Computed values

With HSE06 on r2SCAN geometries, we obtain for an O atom (bonded to 1 Ga and 3 Zn; to 1 Ga and 2 Zn without the defect; 3.83 Å from the defect) at an O vacancy holding one H (charge +1; as H on metal; the missing O was bonded to 2 Ga and 1 Zn; nearest metals Ga at 1.8 Å, Ga at 2.7 Å, Zn at 3.0 Å, Zn at 3.5 Å and Ga at 3.6 Å) in amorphous Ga-Zn-O with Ga:Zn = 1:1 (remark: such values missed their lab check; a learned potential made the glass) a quadrupole coupling C_Q of ¹⁷O of 3.39 MHz.
With RPBE on r2SCAN geometries, we obtain for Re migration by the vacancy mechanism in HfB2 [P6/mmm] (on Hf's site, paired with a vacancy of Hf, rich limits set by the pure elements or spontaneous vacancies, ignoring other compounds) (remark: the same calculation in r2SCAN missed its lab check; may not be converged with the cell's size; diffusion in real samples may be far faster) an activation energy of diffusion with equilibrium vacancies (Hf-rich) of 9.34 eV and an activation energy of diffusion with equilibrium vacancies (B-rich) of 6.41 eV.
Calculations on the Ag_Al defect in ordered In0.75Al0.25As [P-43m, No. 215] (ordered compound, μi set to the pure elements) with rev-vdW-DF2 with HSE06 band edges (remark: not checked against measurements) yield a formation energy with Fermi level in mid gap of 2.71 eV and a most stable charge with Fermi level in mid gap of -1 e.
With HSE06 ΔSCF on r2SCAN+rVV10 geometries, we obtain for an N atom (in C6H18HfN3; bonded to 2 C, and to Ge of the surface) of the adsorbed product of the step Hf(NMe2)3* → Hf(NMe2)2* + NMe2* (earlier: Hf(NMe2)4 dissociates at its bond to NMe2) on bare (100)-oriented germanium surface with asymmetric dimers in a primitive (2×2) pattern (surface concentration Γ = 0.78 nm⁻²) (remark: not checked against measurements; the product may have lower forms) a core-level N 1s binding-energy shift (relative to N bonded to 2 C and Hf in gaseous Hf(NMe2)4) of 0.07 eV.
Calculations on the etch step HBr(g) → Br (on 1 Al) + H (on 1 O), with the surface's O-Al and O-Al formed (HBr splitting its H-Br bond, starting over Al and O) on bare alpha-Al2O3(0001) (surface area of 1.37 nm² per cell) with rev-vdW-DF2//r2SCAN+rVV10 (remark: not checked against measurements) yield a reaction energy (from the separated reactants to the product) of -1.90 eV and an energy of the same dissociation (from the separated reactants to its lowest product found, which may be bonded otherwise than in the equation) of -2.06 eV.
With r²SCAN, we obtain for cobalt substituted for silicon at the (112)[1-10] symmetrical tilt grain boundary in C11b-structured WSi2 (one solute per 0.82 nm² of boundary area) (remark: not checked against measurements; the solute relaxes over 1 Å off that site) a segregation energy from a substitutional site in bulk WSi2 (negative if bound) (most stable site) of -1.03 eV.
Calculations on rock salt ZnO with Na on 25% of the cation sites and In on 25% of the cation sites (stress-free, one quasi-random Zn24Na12In12O48 cell) with PBEsol (remark: the same calculation in r2SCAN+rVV10 missed its lab check) yield an energy relative to the wurtzite phase of -76.6 meV per formula unit.
With HSE06 on r2SCAN geometries, we obtain for an O atom (bonded to 1 In and 3 Zn; 2.94 Å from the defect) at an O vacancy with one H 4.1 Å away (charge -1; as H on metal; the missing O was bonded to 2 In and 2 Zn; the metals nearest to the vacant site are Zn at 1.6 Å, In at 1.8 Å, In at 2.5 Å, In at 3.1 Å and Zn at 3.3 Å) in amorphous In-Zn-O with In:Zn = 1:1 (remark: such values missed their lab check; a learned potential made the glass; metals trap two of the electrons, and in HSE06 such forms are almost never as stable as charge +1) a quadrupole coupling C_Q of ¹⁷O of 2.81 MHz.
With rev-vdW-DF2//r2SCAN+rVV10, we obtain for MeSH adsorbed on bare monoclinic ZrO2(-111) (non-dissociative adsorption, θ = 0.75 nm⁻²) (remark: not checked against measurements; at best metastable, as a reacted form is lower in r2SCAN+rVV10) an adsorption energy (negative if bound) of -0.93 eV.
With r²SCAN, we obtain for V_Ti-Ni_Ti in alpha-Ti [P6_3/mmc, No. 194] (at the energy minimum of the migration path) (remark: a rival form or path lies close; the same calculation in PBEsol missed its lab check) a lowest principal value of the elastic dipole (positive if it expands the crystal) of -12.7 eV, a middle principal value of the elastic dipole (positive if it expands the crystal) of -10.7 eV and a highest principal value of the elastic dipole (positive if it expands the crystal) of -7.0 eV.
With RPBE on rescaled r2SCAN geometries, we obtain for the O_i defect in AlV2C [P6_3/mmc, No. 194] (lowest-energy site, O coordinated by 3 Al and 2 V, O from H2O with H2 as by-product) (remark: not checked against measurements) a solution energy (without zero-point energy) of -0.26 eV and a solution energy (with zero-point energy from r2SCAN) of -0.46 eV.
Calculations on a Ga atom (neighbours O at 1.84, 1.86 and 1.87 Å; H at 1.62 Å; nearest metal Zn at 3.04 Å; 1.62 Å from the defect) at an O vacancy holding one H (charge -1; as H on metal; the missing O was bonded to 2 Ga and 1 Zn; nearest metals Ga at 1.6 Å, Zn at 2.0 Å, Ga at 2.9 Å, Zn at 3.0 Å and Zn at 3.3 Å) in amorphous Ga-Zn-O with Ga:Zn = 1:5 with HSE06 on r2SCAN geometries (remark: such values missed their lab check; a learned potential made the glass; metals trap two of the electrons, and in HSE06 such forms are almost never as stable as charge +1; the sign means little, as η is near 1) yield a quadrupole coupling C_Q of ⁷¹Ga of -9.7 MHz and a field-gradient asymmetry η of 0.88.
With PBEsol on HSE06 geometries, we obtain for the Re_Mg defect in MgO [Fm-3m, No. 225] (charge +3, spin 1, about D4h symmetry, nucleus: Mg with 6 O at 2.03 to 2.19 Å, 3.06 Å from the atom with the most spin, mean of 8 alike) a quadrupole coupling eQVzz/h of ²⁵Mg of -2.73 MHz and a net spin on the atom (in its Voronoi cell) of 0.005 electrons.
Calculations on Mn_3 cluster on the bare (0001) surface of θ-TaN with Ta as the outermost layer (putative global minimum, unreacted with the surface) with PBEsol (remark: the same calculation in r2SCAN+rVV10 missed its lab check) yield a binding energy per atom against isolated adatoms (positive if bound) of 0.31 eV, an energy to detach one atom as an isolated adatom of 0.55 eV and a binding energy per atom against free atoms (positive if bound) of 4.08 eV.
With HSE06 ΔSCF, we obtain for a Si atom (bonded to 4 N at 1.68 to 1.88 Å; 2.4 Å from the defect's centre; 4.4 Å into the amorphous Si3N4 from the interface at the N face (000-1) of Al0.25Ga0.75N) at an N vacancy (charge +3; 5.3 Å into the amorphous Si3N4 from the interface at the N face (000-1) of Al0.25Ga0.75N) in a stack of Al0.25Ga0.75N/Si3N4 heterostructure formed on the polar surfaces of Al0.25Ga0.75N (remark: atoms' shifts narrowly missed their lab check; one small model of the interface; includes a wider rearrangement of the stack; atoms move off their sites; the frozen core made Si's shifts 12% too large in test molecules) a core-level Si 2p binding-energy shift (relative to the mean line inside the amorphous Si3N4 without the defect) of 0.90 eV.
Calculations on a surface O atom (bonded to H and 3 Cu; donating an H bond to O; 0.2 Å below the adsorbate-free surface's top heavy atom) beside reacted CF3COOH (split into C2F3O2 (on Cu) and H (on O)) on clean Cu2O(111) surface (surface concentration Γ = 0.81 nm⁻²) with r2SCAN+rVV10 (remark: another termination may be more stable; the surface is metastable, as it has a lower form; includes a rearrangement of the slab; other products may be lower) yield a bond length O-H of 1.04 Å, a shortest bond length O-Cu of 1.84 Å, a longest bond length O-Cu of 1.89 Å and a hydrogen-bond length from H to its acceptor (donated to O) of 1.45 Å.
With DD-PBE0 on HSE06 geometries, we obtain for the Rh_i defect in beta-Si3N4 (charge +2, spin 1/2, about Ci symmetry, nucleus: Si with 4 N at 1.72 to 1.80 Å, 3.45 Å from the atom with the most spin, mean of 2 alike) a net spin on the atom (in its Voronoi cell) of 0.000 electrons.
Calculations on the reaction Ru(hfac)2(CO)2* → Ru(CF3C(O)CC(CF3)O)(hfac)(CO)2* + H* on Ru(0001) precovered with 23.9 B per nm² (1.59 nm² cell, hfac: hexafluoroacetylacetonate) with r2SCAN+rVV10//rev-vdW-DF2 (remark: the same calculation in rev-vdW-DF2 missed its lab check on clean surfaces' barriers; the barrier may be too high, as the path starts above the reactants' lowest state; the search may have missed a lower arrangement of the layer) yield an activation barrier from the adsorbed reactant of 1.37 eV and an energy of the transition state relative to the gas-phase reactant of 0.01 eV.
With PBEsol on HSE06 geometries, we obtain for V_O-Y_Zr in ZrSiO4 [I4_1/amd, No. 141] (charge 0, spin 1/2, about Cs symmetry, nucleus: Si with 3 O at 1.61 to 1.62 Å, with the most spin) (remark: this charge is never the stable one; the isotropic part lacks core polarization) an isotropic ²⁹Si hyperfine coupling a of -502 MHz and an axial ²⁹Si hyperfine coupling b (A∥ = a + 2b) of -38.9 MHz.
Calculations on a Zn atom (bonded to 4 O at 1.87 to 2.23 Å) in amorphous oxide with a metal composition of In:Ga:Zn = 2:1:2 (defect-free quenched configuration #5) with LAK on r2SCAN geometries (remark: such values missed their lab check; a learned potential made the glass) yield a quadrupole coupling C_Q of ⁶⁷Zn of 32.0 MHz.
With PW6B95-D3(BJ)//ωB97X-D3(BJ), we obtain for the gas-phase ligand exchange SiH(OCH3)3 + SiH4 → SiH2(OCH3)2 + SiH3OCH3 (remark: not checked against measurements; part of the path wasn't followed, so the barrier may be higher) a transition-state enthalpy at 298 K (relative to the separated reactants, singlet path) of 94.8 kJ/mol.
With r2SCAN on HSE06 geometries, we obtain for Cu_i-Sn_Si in alpha-quartz SiO2 (charge +2, spin 1/2, about C1 symmetry, nucleus: O with 2 Si at 1.65 to 1.67 Å and 1 Cu at 2.22 Å, 2.22 Å from the atom with the most spin) (remark: in a test radical the isotropic part was over 25% off the all-electron value) an isotropic ¹⁷O hyperfine coupling a of -24.0 MHz and an axial ¹⁷O hyperfine coupling b (A∥ = a + 2b) of -8.36 MHz.
With LAK on r2SCAN geometries, we obtain for an O atom (bonded to 1 Ga and 2 Zn; 3.36 Å from the defect) at interstitial H (charge -1; as H on metal; nearest metals Zn at 1.7 Å, Ga at 1.7 Å, Zn at 2.7 Å, Zn at 3.0 Å and Zn at 3.1 Å) in amorphous Ga-Zn-O with Ga:Zn = 1:2 (remark: such values missed their lab check; a learned potential made the glass; usually not the lowest form at this charge) a quadrupole coupling C_Q of ¹⁷O of 4.94 MHz.
With harmonic transition-state theory on RPBE//rev-vdW-DF2, we obtain for the reaction CH* → C* + H* on Al/Cu-terminated θ-CuAl2(101) a log10 of the forward rate constant in s⁻¹ (200 °C) of -0.2, a log10 of the forward rate constant in s⁻¹ (300 °C) of 2.2 and a log10 of the forward rate constant in s⁻¹ (400 °C) of 3.8.